DFT results

ωB97M(2)//PBE0-D3(BJ) gives the gas-phase reaction SiI3CH2CHCH2 → SiI2CH2CHCH2 + I (remark: not checked against measurements) a reaction enthalpy at 298 K of 298.7 kJ/mol.
ωB97M(2)//PBE0-D3(BJ) predicts that the gas-phase reaction NbCl5 + NH3 → NbCl4(NH2) + HCl (remark: not checked against measurements) has a reaction enthalpy at 298 K of 16.0 kJ/mol.
ωB97M(2)//PBE0-D3(BJ) gives the gas-phase reaction CH3CHCHCCH → CH3CHCCCH + H (remark: not checked against measurements) a reaction enthalpy at 298 K of 432.4 kJ/mol.
RPBE//PBE0-D3(BJ) gives the gas-phase reaction Rh(EtCp)(cod) → Rh(cyclo[C(CH2)CHCHCHCH])(cod) + CH3 (cod: 1,5-cyclooctadiene) (remark: not checked against measurements) a reaction enthalpy at 298 K of 272.4 kJ/mol.
PW6B95-D3(BJ)//ωB97X-D3(BJ) predicts that the oxidative addition RhCl(CO)(g) + HI(g) → RhHClI(CO)(g) (remark: the same calculation in ωB97M-V missed its lab check on transition metals' reaction enthalpies) has an enthalpy of reaction at 298 K of -131.2 kJ/mol.
PBE0-D3(BJ)//ωB97X-D3(BJ) gives the protonolysis reaction SiCl4(g) + HN(CH3)2(g) → SiCl3N(CH3)2(g) + HCl(g) an enthalpy of reaction at 298 K of 10.7 kJ/mol.
PBE0-D3(BJ)//ωB97X-D3(BJ) predicts that the abstraction MoO2I2(g) + H(g) → MoO2I(g) + HI(g) (remark: the same calculation in ωB97M-V missed its lab check on transition metals' reaction enthalpies) has an enthalpy of reaction at 298 K of -6.4 kJ/mol.
ωB97M(2)//PBE0-D3(BJ) predicts that the gas-phase reaction Al(CH3)2Br → Al(CH3)Br + CH3 (remark: not checked against measurements) has a reaction enthalpy at 298 K of 349.4 kJ/mol.
PBE0-D3(BJ) gives the gas-phase reaction Nb(NEtMe)5 + NH3 → Nb(NH2)(NEtMe)4 + HNEtMe (remark: not checked against measurements) a reaction enthalpy at 298 K of -3.6 kJ/mol and a reaction entropy ΔSr (298 K, 1 bar) of 57 J/(mol K).
r2SCAN-D4//ωB97X-D3(BJ) predicts that the gas-phase silylation Ir(MeCp)(chd) + SiH4 → Ir(SiH3)(chd) + MeCpH (MeCpH: 1-methylcyclopentadiene, chd: 1,3-cyclohexadiene) (remark: not checked against measurements) has an enthalpy of reaction at 298 K of 192.5 kJ/mol.
ωB97M-V//PBE0-D3(BJ) predicts that the gas-phase reaction Rh(iPr-amd)(chd) + NH3 → Rh(NH2)(chd) + HiPr-amd (chd: 1,3-cyclohexadiene, iPr-amd: N,N'-diisopropylacetamidinato) (remark: not checked against measurements) has a reaction enthalpy at 298 K of 115.7 kJ/mol, a ΔrG (298 K, 1 bar) of 101 kJ/mol, a ΔrG (500 K, 1 bar) of 89 kJ/mol and a ΔrG (700 K, 1 bar) of 77 kJ/mol.
CCSD(T)//PBE0-D3(BJ) predicts that the gas-phase reaction Nb(CH3)3Cl2 → Nb(CH3)Cl2 + C2H6 (remark: not checked against measurements) has a reaction enthalpy at 298 K of 82.7 kJ/mol.
r2SCAN-D4//ωB97X-D3(BJ) predicts that the ligand redistribution MoO2Br2(g) + Al(C2H5)3(g) → MoO2(C2H5)Br(g) + Al(C2H5)2Br(g) (remark: not checked against measurements) has an enthalpy of reaction at 298 K of -57.1 kJ/mol.
ωB97M-V//ωB97X-D3(BJ) gives the gas-phase protolysis SnCl4 + HCOOH → Sn(HCOO)Cl3 + HCl an enthalpy of reaction at 298 K of 29.7 kJ/mol, a reaction Gibbs free energy (T = 100 °C, p = 1 bar) of 33.9 kJ/mol, a reaction Gibbs free energy (T = 200 °C, p = 1 bar) of 35.1 kJ/mol, a reaction Gibbs free energy (T = 300 °C, p = 1 bar) of 36.1 kJ/mol and a reaction Gibbs free energy (T = 400 °C, p = 1 bar) of 37.1 kJ/mol.
PBE0-D3(BJ)//ωB97X-D3(BJ) predicts that the gas-phase ligand exchange Al(CH3)2Cl + AlCl3 → Al(CH3)Cl2 + Al(CH3)Cl2 (remark: not checked against measurements) has an enthalpy of reaction at 298 K of -18.9 kJ/mol.
PBE0-D3(BJ)//ωB97X-D3(BJ) gives the gas-phase abstraction MoHCp(CO)3 + OH → MoCp(CO)3 + H2O (remark: the same calculation in ωB97M-V missed its lab check on transition metals' reaction enthalpies) an enthalpy of reaction at 298 K of -199.9 kJ/mol.